DFT results

* tetragonal ScTaMn4 (space group #123): PET-OMat-S (machine-learned potential) incompressibility 99 GPa